Relaxed structures from a DFT study of interstitial Ni at the perfect 60° dislocation in Si (Fd-3m)

They can include metastable forms and reference structures, such as a clean host or a free molecule. Learned potentials proposed many of the starting structures, and made any amorphous part.

The defect in the dipole's cell (NiSi576), relaxed in r2SCAN:
577
Lattice="18.2425 -18.9558 -1.0481 21.6862 18.9558 0.6063 0 0 15.3992" pbc="T T T"
Si 23.907 -0.4 -0.213
Si 26.07 0.459 -0.248
Si 17.627 -2.756 -0.065
Si 19.83 -16.198 0.024
Si 22.113 -15.402 0.032
Si 22.258 -5.923 0.047
Si 15.477 -3.59 0.007
Si 22.101 -3.557 -0.039
Si 24.311 -2.746 -0.023
Si 15.494 -15.413 0.081
Si 15.642 -13.065 0.149
Si 22.276 -13.034 0.078
Si 24.549 -12.274 0.115
Si 17.848 -12.24 0.098
Si 17.892 -9.882 0.113
Si 24.591 -9.88 0.109
Si 20.102 -9.081 0.085
Si 20.047 -6.718 0.051
Si 26.834 -6.66 0.115
Si 15.642 -5.94 0.09
Si 29.072 -3.329 0.124
Si 11.291 -3.175 0.148
Si 13.545 -9.132 0.186
Si 26.847 -9.083 0.165
Si 13.5 -6.817 0.152
Si 29.086 -5.776 0.177
Si 10.887 -0.926 0.334
Si 11.347 -9.856 0.357
Si 31.509 -2.677 0.371
Si 9.123 -6.143 0.486
Si 32.219 -0.389 0.486
Si 38.8 -0.417 0.538
Si 34.493 0.435 0.528
Si 6.91 -6.791 0.604
Si 9.136 -3.857 0.592
Si 4.982 -2.748 0.761
Si 34.961 2.761 0.76
Si 30.839 3.904 0.94
Si 33.037 6.8 0.908
Si 5.426 -0.413 0.976
Si 7.702 0.309 1.043
Si 1.149 0.416 0.991
Si 30.823 6.177 1.04
Si 8.399 2.617 1.136
Si 28.603 9.857 1.136
Si 28.714 3.112 1.305
Si 10.843 3.287 1.34
Si 10.842 5.74 1.294
Si 26.48 6.752 1.266
Si 13.085 9.057 1.31
Si 26.417 9.087 1.272
Si 24.298 13.065 1.346
Si 29.278 0.881 1.442
Si 24.486 3.573 1.438
Si 17.681 5.914 1.422
Si 24.316 5.925 1.37
Si 13.095 6.631 1.355
Si 19.893 6.712 1.417
Si 19.836 9.076 1.394
Si 15.338 9.87 1.366
Si 22.049 9.877 1.368
Si 22.091 12.238 1.395
Si 15.377 12.269 1.364
Si 17.651 13.035 1.412
Si 24.448 15.417 1.422
Si 15.627 2.727 1.486
Si 22.331 2.745 1.511
Si 17.837 3.549 1.5
Si 17.803 15.408 1.457
Si 20.099 16.198 1.48
Si 13.976 -0.454 1.672
Si 20.562 -0.409 1.701
Si 27.29 -0.296 1.707
Si 16.116 0.391 1.654
Si 22.75 0.403 1.69
Si 18.755 -3.562 1.877
Si 25.545 -3.5 1.933
Si 14.374 -2.803 1.926
Si 20.939 -2.758 1.861
Si 16.523 -16.231 1.985
Si 18.76 -15.397 1.958
Si 18.932 -13.035 2.011
Si 21.17 -12.236 2.003
Si 21.22 -9.868 2.009
Si 16.802 -9.086 2.044
Si 23.458 -9.08 2.023
Si 16.739 -6.734 2.016
Si 23.419 -6.699 1.983
Si 18.923 -5.921 1.968
Si 25.655 -5.886 2.018
Si 27.793 -2.624 1.99
Si 14.595 -12.241 2.085
Si 14.619 -9.907 2.106
Si 27.973 -9.926 2.109
Si 30.226 -6.626 2.131
Si 12.433 -6.179 2.13
Si 12.36 -3.898 2.052
Si 10.237 -9.149 2.318
Si 32.516 -5.891 2.252
Si 32.637 -3.508 2.298
Si 10.227 -6.851 2.375
Si 34.976 -2.756 2.359
Si 31.375 0.684 2.439
Si 35.479 -0.422 2.465
Si 37.757 0.389 2.472
Si 5.861 -5.968 2.553
Si 8.115 -2.951 2.552
Si 5.928 -3.639 2.655
Si 34.006 3.647 2.71
Si 10.838 -0.891 2.779
Si 31.817 2.963 2.785
Si 34.079 5.973 2.797
Si 2.187 -0.399 2.914
Si 4.474 0.404 2.948
Si 8.557 -0.669 2.965
Si 4.956 2.74 3.004
Si 29.716 6.855 2.998
Si 29.695 9.152 3.049
Si 7.301 3.463 3.065
Si 7.421 5.854 3.096
Si 27.558 6.044 3.212
Si 9.71 6.595 3.196
Si 11.962 9.897 3.217
Si 25.321 9.911 3.194
Si 25.344 12.244 3.248
Si 12.151 2.625 3.319
Si 27.654 3.72 3.299
Si 14.289 5.877 3.299
Si 21.017 5.919 3.345
Si 16.522 6.695 3.334
Si 23.204 6.724 3.295
Si 16.48 9.076 3.301
Si 23.141 9.08 3.283
Si 18.718 9.867 3.318
Si 18.763 12.238 3.334
Si 21.006 13.033 3.331
Si 19.003 2.752 3.443
Si 25.572 2.789 3.387
Si 14.399 3.495 3.376
Si 21.189 3.559 3.418
Si 21.174 15.395 3.394
Si 23.421 16.221 3.375
Si 12.688 0.307 3.499
Si 17.232 -0.418 3.617
Si 23.95 -0.391 3.642
Si 19.4 0.405 3.599
Si 26.128 0.479 3.623
Si 22.109 -3.552 3.806
Si 17.633 -2.762 3.791
Si 24.325 -2.74 3.824
Si 19.823 -16.198 3.872
Si 15.489 -15.421 3.927
Si 22.105 -15.396 3.879
Si 22.273 -13.029 3.926
Si 17.85 -12.245 3.947
Si 20.104 -9.081 3.933
Si 20.05 -6.715 3.896
Si 15.64 -5.949 3.945
Si 22.263 -5.92 3.893
Si 15.486 -3.595 3.851
Si 11.214 -2.99 3.861
Si 15.643 -13.066 3.989
Si 24.547 -12.268 3.961
Si 17.893 -9.884 3.962
Si 24.593 -9.875 3.956
Si 26.849 -9.078 4.013
Si 26.84 -6.652 3.966
Si 29.092 -5.766 4.028
Si 29.089 -3.314 3.978
Si 13.547 -9.171 4.063
Si 13.511 -6.862 4.056
Si 11.341 -9.891 4.208
Si 31.523 -2.649 4.212
Si 9.132 -6.089 4.327
Si 32.185 -0.337 4.335
Si 9.13 -3.791 4.417
Si 38.791 -0.427 4.388
Si 34.477 0.41 4.406
Si 6.917 -6.747 4.454
Si 5.001 -2.751 4.63
Si 34.954 2.747 4.599
Si 1.123 0.418 4.831
Si 30.826 3.792 4.775
Si 33.025 6.758 4.753
Si 5.519 -0.426 4.874
Si 30.814 6.091 4.869
Si 7.867 0.288 4.984
Si 8.431 2.622 4.998
Si 28.597 9.902 4.994
Si 10.849 5.744 5.149
Si 26.428 6.861 5.098
Si 26.394 9.171 5.111
Si 10.858 3.295 5.199
Si 24.303 5.942 5.22
Si 13.1 6.633 5.206
Si 13.089 9.057 5.162
Si 19.833 9.082 5.247
Si 15.346 9.854 5.224
Si 22.048 9.882 5.218
Si 15.391 12.243 5.229
Si 22.088 12.244 5.25
Si 24.302 13.059 5.201
Si 15.616 2.727 5.331
Si 28.727 2.983 5.252
Si 17.832 3.545 5.348
Si 24.456 3.585 5.299
Si 17.677 5.915 5.273
Si 19.89 6.714 5.268
Si 17.66 13.02 5.269
Si 17.824 15.388 5.327
Si 24.456 15.416 5.287
Si 20.106 16.188 5.335
Si 22.308 2.755 5.359
Si 13.845 -0.499 5.491
Si 20.562 -0.41 5.534
Si 16.012 0.38 5.484
Si 22.729 0.412 5.513
Si 27.25 -0.326 5.634
Si 18.759 -3.567 5.727
Si 20.941 -2.758 5.707
Si 16.524 -16.228 5.835
Si 18.762 -15.4 5.812
Si 23.413 -6.706 5.832
Si 18.929 -5.925 5.817
Si 12.287 -3.73 5.813
Si 25.536 -3.511 5.783
Si 14.375 -2.806 5.763
Si 27.782 -2.644 5.843
Si 18.932 -13.038 5.864
Si 14.601 -12.266 5.936
Si 21.17 -12.24 5.855
Si 21.217 -9.871 5.86
Si 16.803 -9.089 5.893
Si 23.455 -9.086 5.873
Si 16.746 -6.735 5.865
Si 12.384 -6.054 5.944
Si 25.647 -5.894 5.868
Si 14.632 -9.94 5.964
Si 27.973 -9.922 5.958
Si 30.226 -6.621 5.982
Si 32.516 -5.886 6.097
Si 32.639 -3.502 6.139
Si 10.241 -9.135 6.154
Si 10.218 -6.834 6.212
Si 34.98 -2.757 6.213
Si 35.503 -0.427 6.322
Si 37.77 0.389 6.329
Si 31.38 0.665 6.254
Si 29.091 0.889 6.345
Si 5.876 -5.955 6.416
Si 8.178 -2.947 6.426
Si 5.974 -3.626 6.521
Si 31.827 2.947 6.646
Si 34.012 3.635 6.558
Si 34.082 5.962 6.645
Si 2.133 -0.394 6.757
Si 4.414 0.415 6.764
Si 4.945 2.744 6.846
Si 29.718 6.848 6.819
Si 8.764 -0.725 6.922
Si 7.295 3.476 6.905
Si 7.417 5.862 6.94
Si 29.704 9.15 6.88
Si 27.577 3.902 7.048
Si 27.506 6.183 7.021
Si 9.708 6.6 7.044
Si 23.2 6.732 7.149
Si 23.14 9.087 7.136
Si 11.962 9.9 7.067
Si 25.32 9.922 7.067
Si 25.354 12.255 7.11
Si 12.156 2.593 7.178
Si 25.57 2.794 7.222
Si 14.399 3.483 7.229
Si 14.288 5.868 7.152
Si 21.014 5.921 7.197
Si 16.522 6.69 7.19
Si 16.48 9.071 7.162
Si 18.716 9.868 7.178
Si 18.757 12.241 7.202
Si 20.999 13.035 7.19
Si 23.4 16.22 7.228
Si 18.996 2.751 7.293
Si 21.179 3.56 7.273
Si 21.156 15.398 7.262
Si 17.218 -0.416 7.43
Si 12.755 0.279 7.423
Si 19.392 0.403 7.426
Si 23.823 -0.4 7.485
Si 25.964 0.44 7.461
Si 17.624 -2.757 7.632
Si 19.819 -16.201 7.731
Si 22.106 -15.405 7.734
Si 20.045 -6.721 7.748
Si 22.255 -5.925 7.742
Si 15.475 -3.592 7.705
Si 22.098 -3.56 7.653
Si 24.303 -2.74 7.666
Si 15.493 -15.425 7.781
Si 15.643 -13.074 7.846
Si 22.273 -13.036 7.778
Si 24.547 -12.275 7.814
Si 17.847 -12.245 7.797
Si 17.89 -9.886 7.812
Si 24.591 -9.88 7.807
Si 20.1 -9.084 7.783
Si 13.498 -6.822 7.849
Si 26.835 -6.656 7.815
Si 15.64 -5.943 7.788
Si 29.081 -3.314 7.826
Si 11.293 -3.173 7.846
Si 13.542 -9.139 7.88
Si 26.846 -9.082 7.863
Si 29.086 -5.768 7.879
Si 11.344 -9.868 8.049
Si 31.518 -2.648 8.046
Si 10.89 -0.924 8.032
Si 32.23 -0.351 8.138
Si 9.125 -6.137 8.187
Si 6.912 -6.785 8.308
Si 9.139 -3.852 8.292
Si 38.738 -0.409 8.289
Si 34.49 0.403 8.262
Si 34.964 2.738 8.446
Si 4.98 -2.748 8.464
Si 30.825 3.842 8.61
Si 33.034 6.784 8.59
Si 5.425 -0.413 8.678
Si 7.702 0.309 8.743
Si 1.11 0.414 8.715
Si 30.824 6.13 8.706
Si 29.04 0.936 8.778
Si 8.399 2.616 8.835
Si 28.601 9.863 8.843
Si 28.648 3.189 8.938
Si 10.844 3.286 9.039
Si 10.843 5.738 8.993
Si 26.429 6.844 8.987
Si 13.087 9.054 9.01
Si 26.393 9.154 8.985
Si 24.456 3.583 9.139
Si 17.681 5.913 9.126
Si 24.297 5.938 9.072
Si 13.097 6.629 9.053
Si 19.893 6.712 9.121
Si 19.836 9.077 9.099
Si 15.34 9.866 9.079
Si 22.048 9.879 9.072
Si 22.089 12.239 9.1
Si 15.376 12.265 9.092
Si 17.647 13.041 9.136
Si 24.298 13.061 9.054
Si 24.447 15.415 9.128
Si 15.628 2.726 9.187
Si 22.305 2.752 9.21
Si 17.836 3.548 9.203
Si 17.788 15.418 9.215
Si 20.084 16.201 9.207
Si 13.979 -0.455 9.372
Si 20.519 -0.414 9.398
Si 27.189 -0.295 9.407
Si 16.12 0.39 9.355
Si 22.686 0.407 9.386
Si 18.75 -3.567 9.574
Si 25.523 -3.505 9.622
Si 14.375 -2.804 9.626
Si 20.932 -2.76 9.556
Si 16.506 -16.226 9.7
Si 18.749 -15.399 9.664
Si 18.926 -13.036 9.714
Si 21.165 -12.24 9.703
Si 21.215 -9.871 9.708
Si 16.796 -9.092 9.741
Si 23.452 -9.086 9.721
Si 16.734 -6.74 9.713
Si 23.41 -6.706 9.679
Si 18.918 -5.926 9.665
Si 25.641 -5.893 9.713
Si 27.758 -2.622 9.676
Si 14.581 -12.253 9.777
Si 14.611 -9.917 9.801
Si 27.968 -9.933 9.806
Si 30.21 -6.638 9.831
Si 12.434 -6.183 9.828
Si 12.361 -3.901 9.75
Si 31.136 0.689 9.9
Si 10.24 -9.155 10.012
Si 32.488 -5.864 9.961
Si 32.563 -3.466 10.023
Si 10.229 -6.856 10.072
Si 34.908 -2.721 10.103
Si 37.655 0.404 10.233
Si 5.863 -5.967 10.257
Si 8.119 -2.95 10.252
Si 35.311 -0.368 10.29
Si 5.932 -3.639 10.355
Si 33.986 3.614 10.392
Si 10.843 -0.893 10.477
Si 31.796 2.888 10.457
Si 34.062 5.946 10.481
Si 2.184 -0.4 10.617
Si 4.473 0.404 10.648
Si 8.563 -0.669 10.663
Si 4.953 2.74 10.703
Si 29.733 6.822 10.681
Si 29.706 9.126 10.741
Si 7.3 3.46 10.763
Si 7.419 5.85 10.794
Si 27.622 3.794 10.918
Si 27.542 6.099 10.886
Si 9.708 6.59 10.894
Si 11.957 9.889 10.914
Si 25.317 9.92 10.926
Si 12.152 2.624 11.019
Si 14.289 5.875 11
Si 16.523 6.692 11.039
Si 23.2 6.727 11.004
Si 16.481 9.072 11.009
Si 23.139 9.081 10.989
Si 18.718 9.864 11.025
Si 18.764 12.235 11.046
Si 25.345 12.25 10.964
Si 21.006 13.031 11.038
Si 19 2.749 11.149
Si 25.564 2.796 11.072
Si 14.4 3.493 11.077
Si 21.184 3.558 11.127
Si 21.015 5.918 11.051
Si 21.174 15.393 11.106
Si 23.422 16.218 11.082
Si 12.691 0.306 11.2
Si 17.229 -0.42 11.325
Si 23.871 -0.399 11.325
Si 19.395 0.403 11.312
Si 26.023 0.464 11.298
Si 22.099 -3.557 11.503
Si 17.634 -2.764 11.491
Si 24.309 -2.743 11.518
Si 19.821 -16.197 11.572
Si 15.508 -15.36 11.633
Si 22.102 -15.399 11.578
Si 22.267 -13.035 11.625
Si 17.857 -12.224 11.649
Si 20.105 -9.076 11.633
Si 20.048 -6.714 11.595
Si 15.639 -5.952 11.644
Si 22.258 -5.923 11.591
Si 15.487 -3.598 11.552
Si 11.216 -2.994 11.56
Si 15.65 -13.026 11.693
Si 24.539 -12.279 11.659
Si 17.896 -9.871 11.662
Si 24.578 -9.891 11.655
Si 26.83 -9.106 11.711
Si 26.802 -6.695 11.662
Si 29.037 -5.831 11.722
Si 28.979 -3.417 11.661
Si 13.545 -9.176 11.761
Si 13.511 -6.866 11.755
Si 11.341 -9.9 11.903
Si 31.297 -2.675 11.9
Si 9.134 -6.094 12.025
Si 31.248 -0.302 12.016
Si 6.922 -6.76 12.149
Si 9.132 -3.796 12.116
Si 38.782 -0.421 12.087
Si 34.295 0.6 12.245
Si 5.008 -2.751 12.328
Si 34.981 2.84 12.323
Si 33.03 6.749 12.444
Si 1.118 0.42 12.527
Si 30.863 3.754 12.453
Si 5.53 -0.426 12.568
Si 30.831 6.058 12.562
Si 7.875 0.288 12.681
Si 8.433 2.623 12.696
Si 28.756 2.93 12.729
Si 28.606 9.886 12.686
Si 10.848 5.743 12.848
Si 26.454 6.824 12.826
Si 26.408 9.143 12.829
Si 29.24 0.639 12.883
Si 10.858 3.294 12.898
Si 24.311 5.939 12.922
Si 13.099 6.632 12.905
Si 13.086 9.056 12.861
Si 19.836 9.074 12.949
Si 15.339 9.863 12.923
Si 22.05 9.876 12.923
Si 15.378 12.259 12.926
Si 24.306 13.058 12.912
Si 15.616 2.725 13.035
Si 24.468 3.584 12.995
Si 17.678 5.909 12.976
Si 19.891 6.708 12.973
Si 22.093 12.238 12.951
Si 17.65 13.029 12.97
Si 17.803 15.4 13.03
Si 24.465 15.414 12.989
Si 20.094 16.194 13.036
Si 22.319 2.751 13.063
Si 17.832 3.541 13.053
Si 13.844 -0.501 13.195
Si 27.192 -0.365 13.243
Si 16.012 0.377 13.191
Si 22.738 0.408 13.234
Si 20.567 -0.411 13.251
Si 18.759 -3.568 13.43
Si 20.943 -2.76 13.411
Si 16.525 -16.212 13.531
Si 18.764 -15.393 13.511
Si 23.403 -6.715 13.533
Si 18.928 -5.927 13.518
Si 12.286 -3.734 13.514
Si 25.507 -3.532 13.486
Si 14.375 -2.809 13.464
Si 27.74 -2.676 13.538
Si 18.931 -13.033 13.563
Si 14.579 -12.273 13.643
Si 21.169 -12.24 13.555
Si 21.214 -9.873 13.56
Si 16.797 -9.092 13.595
Si 23.45 -9.093 13.573
Si 16.743 -6.737 13.566
Si 12.382 -6.06 13.644
Si 25.634 -5.912 13.568
Si 14.622 -9.945 13.667
Si 27.969 -9.927 13.657
Si 30.214 -6.629 13.674
Ni 32.525 0.543 13.722
Si 32.496 -5.852 13.78
Si 32.578 -3.449 13.803
Si 10.24 -9.149 13.852
Si 10.217 -6.845 13.911
Si 34.94 -2.717 13.891
Si 35.481 -0.381 13.989
Si 37.771 0.408 14.019
Si 5.88 -5.96 14.11
Si 8.18 -2.95 14.125
Si 5.977 -3.63 14.218
Si 33.955 3.62 14.284
Si 2.156 -0.394 14.438
Si 31.742 2.886 14.396
Si 34.048 5.952 14.36
Si 4.429 0.415 14.453
Si 4.95 2.745 14.543
Si 29.736 6.822 14.513
Si 8.763 -0.726 14.621
Si 7.298 3.476 14.604
Si 7.417 5.861 14.64
Si 29.704 9.128 14.574
Si 27.687 3.697 14.708
Si 27.57 6.023 14.7
Si 9.707 6.598 14.744
Si 30.482 0.865 14.805
Si 23.147 9.08 14.838
Si 11.958 9.896 14.766
Si 25.333 9.902 14.776
Si 25.362 12.241 14.815
Si 12.154 2.592 14.878
Si 25.595 2.783 14.912
Si 14.396 3.483 14.93
Si 14.285 5.868 14.852
Si 21.023 5.915 14.899
Si 16.519 6.689 14.887
Si 23.21 6.725 14.852
Si 16.477 9.07 14.854
Si 18.715 9.863 14.871
Si 18.76 12.233 14.888
Si 21.001 13.03 14.883
Si 21.166 15.391 14.945
Si 23.407 16.224 14.92
Si 19.005 2.749 14.997
Si 21.192 3.554 14.977
Si 17.224 -0.415 15.138
Si 12.75 0.278 15.123
Si 19.402 0.402 15.139
